crystal & space group & system & theory & remark & result \\
\hline
Cl adatom on free-standing monolayer GeS (puckered) & - & - & r²SCAN+rVV10 & not checked against measurements & binding energy of the free neutral atom to the sheet (positive if bound) 2.12 eV \\
wurtzite AlN with 6.25% Mg on the cation sublattice compensated by V_N on 2.08% of N sites & - & stress-free, Al$_{45}$Mg$_{3}$N$_{47}$ SQS supercell, one configuration & DFT (PBEsol) & - & static dielectric tensor component ε$_{11}$ = ε$_{22}$ at constant strain (3 ∥ c) 8.45; static relative permittivity ε$_{r}$ along c at constant strain 10.08 \\
amorphous In-Ga oxide (In:Ga = 2:1) & - & 108 O atoms, defect-free, quenched sample 1 & LAK on r²SCAN geometries & such values missed their lab check; a learned potential made the glass & average magnitude of the ¹⁷O quadrupole coupling constant C_Q over all O atoms 3.64 MHz; average absolute nuclear quadrupole coupling constant (C_Q) of ¹⁷O for the 60 sites with 3-fold metal coordination 4.55 MHz; average absolute nuclear quadrupole coupling constant (C_Q) of ¹⁷O for the 48 sites with 4-fold metal coordination 2.50 MHz \\
Si(100)-(2×1) with two Cl atoms per dimer, one at each end & - & surface Si atom (bonded to Cl and 3 Si; 1.9 Å below the surface's top heavy atom; one of 8 alike) & HSE06 ΔSCF on r²SCAN+rVV10 geometries & - & Si 2p3/2 binding energy (referenced to the vacuum level, calibrated to one measured line) 105.94 eV; silicon 2p3/2 core-electron binding energy shift (ΔCEBE) from the same level in the substrate 0.87 eV \\
gas-phase reaction Zr(NHMe)(NMe2)3 → Zr(NMe2)3 + NHMe & - & - & ωB97M(2)//PBE0-D3(BJ) & not checked against measurements & bond dissociation enthalpy, ΔH_298 388.6 kJ/mol \\
Cu2O(100) with 5.6 bridging OH per nm² (a model of copper's native oxide) & - & reaction Ti(NMe2)4 → Ti(NMe2)3* + NMe2* (with further changes of bonds; Ti(NMe2)4 = tetrakis(dimethylamido)titanium), 1.43 nm² cell & rev-vdW-DF2//r²SCAN+rVV10 & not checked against measurements; other bonds change too & energy of the adsorbed products relative to the separated reactants -1.71 eV \\
4H-SiC & - & Bi substitutional on C, polytype 4H, site C_h, q = +1, N$_{def}$ = 1E20 cm^-3, carrier scattering excluded, direction-averaged & PBEsol (partly with r²SCAN force constants) + T-matrix and Boltzmann transport & the same calculation in r2SCAN missed its lab check on dopants that give free carriers; the defect's scattering is probably a little low; from a small supercell, whose images affect the defect strongly & κ$_{ph}$ at 300 K for a 20 nm phonon-boundary scattering length 23.5 W m-1 K-1; κ$_{ph}$ at 300 K for a 100 nm phonon-boundary scattering length 48.6 W m-1 K-1; κ$_{ph}$ at 300 K for a 1000 nm phonon-boundary scattering length 74.8 W m-1 K-1 \\
zinc-blende InAs & F-43m & Cl on As's site, charge +2, no free-carrier scattering, 1e20 defects/cm³ & PBEsol (partly with r²SCAN force constants) + T-matrix and Boltzmann transport & the same calculation in r2SCAN missed its lab check on dopants that give free carriers; the defect's scattering is probably a little low; the host's gap nearly or wholly closes in this functional & reduction in lattice thermal conductivity at 300 K 50 %; additional thermal resistivity at 300 K 48 m K/kW \\
gas-phase reaction Mo(OiPr)6 → MoH(OiPr)5 + Me2CO & - & - & transition-state theory on PBE0-D3(BJ) & not checked against measurements & log10 of the high-pressure-limit unimolecular rate constant k∞ in s⁻¹ at 200 °C -7.5; log10 of the high-pressure-limit unimolecular rate constant k∞ in s⁻¹ at 300 °C -3.9; log10 of the high-pressure-limit unimolecular rate constant k∞ in s⁻¹ at 400 °C -1.4 \\
amorphous-phase Ga$_{2}$O$_{3}$ & - & Ga atom (bonded to 5 O; 2.69 Å from the defect) at an O vacancy (charge +2; the missing O was bonded to 3 Ga; nearest metals Ga at 2.2 Å, Ga at 2.3 Å, Ga at 2.7 Å, Ga at 3.3 Å and Ga at 3.8 Å) & LAK on r²SCAN geometries & such values missed their lab check; a learned potential made the glass & NQCC C_Q for Ga-71 -7.7 MHz \\
gaseous AlMe2(NEtMe) & - & name: (ethylmethylamido)dimethylaluminium & ωB97M-V//ωB97X-D3(BJ) & the ion is at best metastable & Al 3p character of the excess-electron orbital in the relaxed anion 44 %; Al 3s character of the excess-electron orbital in the relaxed anion 14 %; H 1s character of the excess-electron orbital in the relaxed anion 8 %; N 2p character of the excess-electron orbital in the relaxed anion 5 %; C 2s character of the excess-electron orbital in the relaxed anion 4 %; proportion of the added electron's orbital lying outside the occupied shells of the free atoms at the optimized anion geometry 21 % \\
cluster of 6 Co atoms on graphene & - & minimum-energy surface-parallel geometry & r²SCAN+rVV10 & - & closest Co···Co contact within the cluster 2.29 Å; shortest distance to a surface C atom 2.03 Å; total Bader charge of the cluster 1.49 e; net spin magnetization of the cluster by Hirshfeld partitioning 11.1 Bohr magnetons; cluster–support adhesion energy, E$_{adh}$ (gas-phase cluster fixed in the adsorbed geometry as reference, positive for binding) 1.15 eV \\
a-In–Ga–Zn–O with cation ratio In:Ga:Zn = 2:3:1 & - & In atom (bonded to 6 O; to 5 O without the defect; 3.56 Å from the defect) at an O vacancy holding one H (charge -1; as H on metal; the missing O was bonded to 2 In, 1 Ga and 1 Zn; nearest metals In at 1.5 Å, In at 1.8 Å, In at 2.6 Å, In at 2.8 Å and Ga at 3.4 Å) & HSE06 on r²SCAN geometries & such values missed their lab check, which had only other elements; a learned potential made the glass; metals trap two of the electrons, and in HSE06 such forms are almost never as stable as charge +1 & ¹¹⁵In quadrupole coupling C_Q (eQV_zz/h) 179 MHz \\
gaseous BCl(AsH3)⁺ & - & doublet, cation of: (arsine)chloroboron & ωB97X-D3(BJ) & - & zero point energy (ZPE) 0.795 eV; min. harmonic vib. freq. 84 cm-1; highest harmonic vibrational frequency 2412 cm-1 \\
amorphous In-Ga-Zn oxide (In:Ga:Zn = 2:1:1) & - & 18 Zn atoms, defect-free, quenched sample 4 & DFT (r2SCAN) & not checked against measurements; a learned potential made the glass & mean initial-state ΔE$_{B}$(Zn 1s) for the 12 sites with Zn–O coordination number 4 (zero at the mean of all Zn sites) 0.00 eV; mean initial-state ΔE$_{B}$(Zn 1s) for the 6 sites with Zn–O coordination number 5 (zero at the mean of all Zn sites) 0.00 eV \\
HfO$_{2}$:Al,Ta (6.25 and 6.25 cat%, respectively) in the monoclinic P21/c phase & - & stress-free, Hf$_{28}$Al$_{2}$Ta$_{2}$O$_{64}$ SQS supercell, one configuration & HSE06 on r²SCAN+rVV10 geometries & not checked against measurements & shift of the highest occupied level from its position in the polar Pca2_1 phase, using anion alignment 0.05 eV; conduction band edge relative to that of the polar Pca21 phase, with levels aligned at the anions -0.17 eV \\
amorphous WO3 with 4.1 OH per nm² (a model of tungsten's native oxide) & - & reaction O-H* + Ru(EtCp)2 → O-Ru(EtCp)* + EtCpH (Ru(EtCp)2 = bis(ethylcyclopentadienyl)ruthenium) at a full inhibitor layer of acetic acid (bound by AcOH + OH* → C2H3O2* + H2O; 3.4 per nm²), 1.46 nm² cell & rev-vdW-DF2//r²SCAN+rVV10 & not checked against measurements; from a constrained structure, not a true saddle; one patch of a glass that a learned potential made & transition-state energy relative to the separated reactants 2.17 eV; activation energy from the adsorbed state 2.96 eV; E$_{TS}$(inhibited) − E$_{TS}$(uninhibited), each at its best site 2.17 eV \\
reaction MoF$_{5}$(NCO)⁺(g) → MoF$_{5}$⁺(g) + NCO(g) & - & - & ωB97M-V//ωB97X-D3(BJ) & not checked against measurements & 0 K dissociation energy 1.29 eV \\
GaN & - & Fe substitutional on Ga, charge 0, spin 5/2, about C3v symmetry, nucleus: Ga with 4 N at 1.95 to 1.96 Å, 5.19 Å from the atom with the most spin & hybrid DFT (HSE06) & - & C$_{Q}$(⁶⁹Ga) 2.63 MHz; EFG asymmetry parameter η 0.00; spin density integrated over the atom's Voronoi cell 0.000 electrons \\
amorphous InGaZnO4 (cooled at 270 K/ps) & - & O atom (neighbours Ga at 1.79 Å (which has 3 O), Zn at 2.06 Å (4 O), In at 2.15 Å (6 O); 2.83 Å from the defect) at an O vacancy (charge +1; the missing O was bonded to 1 In, 1 Ga and 2 Zn; nearest metals Ga at 1.7 Å, In at 2.4 Å, Zn at 2.4 Å, Zn at 2.9 Å and Zn at 3.4 Å) & HSE06 on r²SCAN geometries & not checked against measurements; a learned potential made the glass; the structure isn't a minimum in HSE06; this form is never the stable one in HSE06 & ¹⁷O isotropic hfcc -47.1 MHz; ¹⁷O hyperfine coupling A$_{xx}$ (smallest-magnitude principal value) -32.6 MHz; intermediate-magnitude principal value of the ¹⁷O hyperfine tensor -33.6 MHz; largest-magnitude principal value of the ¹⁷O hyperfine tensor -75.2 MHz \\
an antiparallel bilayer of WS2 on MoS2 in AbA BaB stacking & - & sites lettered from the bottom, anions in capitals, strained to a common lattice & optB86b-vdW & not checked against measurements & energy of the valence band top measured from the vacuum level above -5.595 eV; vacuum-aligned CBM (top-side vacuum reference) -4.336 eV \\
the reaction Ti(N(CH3)2)3(NH2)(Cp)* + H* → Ti(N(CH3)2)2(NH2)(Cp)* + HN(CH3)2* on N/Ti-terminated TiN(100) & - & - & harmonic transition-state theory on RPBE//rev-vdW-DF2 & the saddle is only one stage's, and another may be higher; DFT didn't follow the whole path & base-10 logarithm of the per-site forward rate constant in s⁻¹ at 200 °C and unit coverages 5.0; base-10 logarithm of the per-site forward rate constant in s⁻¹ at 300 °C and unit coverages 6.4; base-10 logarithm of the per-site forward rate constant in s⁻¹ at 400 °C and unit coverages 7.4; base-10 logarithm of the per-site reverse rate constant in s⁻¹ at 300 °C and unit coverages -8.1 \\
gas-phase reaction ZrCl4(thf) → ZrCl4 + THF & - & thf: tetrahydrofuran & CCSD(T)//PBE0-D3(BJ) & not checked against measurements & bond dissociation enthalpy, ΔH_298 93.3 kJ/mol \\
the reactant complex of the gas-phase insertion NbH3Cp2 + SiH2 → NbH2(SiH3)Cp2 & - & singlet & PBE0-D3(BJ)//ωB97X-D3(BJ) & not checked against measurements & 298 K enthalpy referenced to the isolated reactants -122.6 kJ/mol \\
formation of [Hg(C$_{2}$H$_{5}$NO$_{2}$)(OH)]⁺ from [Hg(H$_{2}$O)$_{6}$]²⁺ and C$_{2}$H$_{4}$NO$_{2}$⁻ with release of 5 H$_{2}$O in aqueous solution & - & ligand, in any protonation state: glycinate & r²SCAN-D4/SMD//B3LYP-D4 with no outer waters & the same calculation in ωB97M-V/SMD missed its lab check; the method's mean absolute error on like measurements is 8.8 log units & log stability constant (log₁₀ K) at 25 °C 20.3 \\
CH$_{3}$N* → CH$_{3}$* + N* on Al/Rh-terminated RhAl(110) & - & - & harmonic transition-state theory on optB88-vdW//rev-vdW-DF2 & the same calculation in rev-vdW-DF2 missed its lab check on barriers & base-10 logarithm of the forward reaction rate constant in s⁻¹ at 200 °C -7.2; base-10 logarithm of the forward reaction rate constant in s⁻¹ at 300 °C -3.7; base-10 logarithm of the forward reaction rate constant in s⁻¹ at 400 °C -1.2; base-10 logarithm of the per-site reverse rate constant in s⁻¹ at 300 °C and unit coverages 2.3 \\
TiSi2 & Fddd & free-standing 0.56 nm diameter [001] nanowire, with a the shortest axis and c the longest, 15 atoms per repeat, as Ti5Si10, 300 K, current along the wire & DFT (r2SCAN) & not checked against measurements; partly reconstructed from the ideal cut; magnetic here, unlike the bulk, perhaps spuriously; gapped, so only thermal carriers conduct and the value is very unsure & ballistic conductance 0.0258 G₀; Sharvin conductance per unit cross section G$_{Sh}$/A 0.0081 ×10¹⁵ S/m²; area-normalized ballistic conductance relative to bulk 0.0152; electrical conductivity normalized to the bulk value for the same constant relaxation time 0.0027 \\
gaseous Mo(MeCp)(CO)⁺ & - & triplet, cation of: carbonyl(methylcyclopentadienyl)molybdenum & PBE0-D3(BJ)//ωB97X-D3(BJ) & the singlet is spin-contaminated, so the true gap is probably about twice this & S–T gap E$_{singlet}$ − E$_{triplet}$ (without ZPVE) 0.31 eV \\
amorphous Al2O3 with 7.2 OH per nm² & - & reaction OH* + EtOH → OEt* + H2O (EtOH = ethanol), 1.11 nm² cell & r²SCAN+rVV10 & one patch of a glass that a learned potential made; the slab has a lower form & Al–O bond length of the newly formed bond in the product 1.72 Å \\
unsupported (101) nanosheet comprising 5 cationic layers of t-Hf$_{0.5}$Zr$_{0.5}$O$_{2}$ (P42/nmc) & - & Miller indices referred to a 3.6 × 3.6 × 5.2 Å cell, alternating Hf and Zr planes, under -1.5% biaxial strain, clean surfaces & r²SCAN+rVV10 & not checked against measurements; the k-mesh can miss a band edge & electron affinity (EA) based on the bulk conduction band edge, on the face with positive polarisation charge 2.88 eV; E$_{vac}$ − E$_{CBM}$(bulk) at the negative polar face 2.94 eV \\
ZnO & - & interstitial H atom, charge +1, C3v symmetry, local vibrational mode: the 3rd highest of 3, mostly of atoms other than the defect's H, in a phonon gap & DFT (r2SCAN) & its lab check passed, but had no case like this & Δω$_{harm}$ (H→D at the defect) -6.4 cm-1; harmonic frequency ratio r = ω(H)/ω(D) for deuterium substitution of the defect's hydrogen 1.019; Δω$_{harm}$ (¹⁶O → ¹⁸O at an O site 0.97 Å from the defect H) -12.9 cm-1 \\
Sn adatom on free-standing 1L 1H-WSe$_{2}$ with one top-face Se atom exchanged for O & - & binding site reached from above, in-plane periodic sheet, 81 atoms per cell excluding the adatom & HSE06+rVV10 on r²SCAN+rVV10 geometries & - & absolute HOMO level on the vacuum scale, atom side -4.25 eV; lowest unoccupied level relative to vacuum on the atom side -3.56 eV \\